Simulation summary

crystal; space group; system; measured; method; remark; K_0 [GPa]
ordered AlP0.5As0.5; R3m, #160; -; -; PBE+D4; -; 80
TiMoN2; P3m1; -; -; PET-OMat-S (machine-learned potential); -; 305
rutile germania; P42/mnm, #136; -; bulk modulus 257.6 GPa (rutile, ultrasonics); MACE-MPA-0+D3(BJ) (machine-learned potential); -; 215
TiTaC2; P4/mmm, #123; -; -; PBEsol; -; 309
Fe3Co4Pt5; Pmmm, #47; -; -; MACE-MPA-0 (machine-learned potential); -; 214
ordered Ba0.5Ca0.5F2; R-3m, #166; -; -; PBEsol; -; 71
rock-salt lithium chloride; -; -; bulk modulus 31.68 GPa (NaCl structure, 298 K, from single-crystal elastic constants); PET-OMAD-S (machine-learned potential); -; 34
lead iron tantalate; P4/mmm, #123; -; -; PBEsol; not the ground state; 139
Zr2TaNbN4; Pmm2; -; -; SevenNet-0 (machine-learned potential); -; 303
RuNiAg2; R3m, #160; -; -; MACE-MPA-0 (machine-learned potential); -; 132
ordered GaP0.8As0.2; Imm2, #44; -; -; GFN1-xTB (tight binding); -; 67
tin(IV) chloride; P-43m, #215; -; -; LDA; -; 13
ordered Mg0.25Cd0.5Zn0.25Te; Cm, #8; -; -; MACE-MPA-0+D3(BJ) (machine-learned potential); -; 41
SrCaO2; P-6m2; -; -; PBEsol; -; 99
SnSi5; P3m1, #156; -; -; GFN1-xTB (tight binding); -; 76
HfMoN2; P-3m1, #164; -; -; PET-OMat-S (machine-learned potential); -; 274
MgCa2TeO6; Fm-3m, #225; -; -; SevenNet-l3i5 (machine-learned potential); -; 128
ZrGe3O8; Cmmm, #65; -; -; r2SCAN+rVV10; -; 242
MgZnIn4O8; F-43m; -; -; SevenNet-l3i5 (machine-learned potential); -; 137
wurtzite AlN; P63mc; -; bulk modulus 207.9 GPa (hexagonal); PET-OMat-S (machine-learned potential); -; 189
hexagonal Na3Sb; P63/mmc; on the lattice of Na3Bi; -; PBE; -; 15
Mn3Fe3Si2; P-6m2, #187; -; -; PET-OMat-S (machine-learned potential); -; 165
KTlI2; P4/mmm, #123; -; -; MACE-MPA-0 (machine-learned potential); -; 14
HfGeN2; P4/mmm, #123; -; -; PET-OMAD-S (machine-learned potential); -; 214
Fe2MnNi3B6; Amm2, #38; -; -; SevenNet-0 (machine-learned potential); -; 219
Ge3S2Se; P-3m1, #164; -; -; r2SCAN; -; 66
MgHg4S5; I-4m2; -; -; PBEsol; -; 59
ordered Sr2AlTa0.5Nb0.5O6; I4/mmm, #139; -; -; PBE; -; 165
lithium arsenide; P63/mmc, #194; -; -; PBE; -; 35
ordered Si0.5Ge0.5; P3m1, #156; -; -; GFN1-xTB (tight binding); -; 77
HfNbC2; P4/mmm, #123; -; -; PET-OMat-S (machine-learned potential); -; 258
Al4B4Sb5As3; P3m1, #156; -; -; MACE-MPA-0 (machine-learned potential); -; 74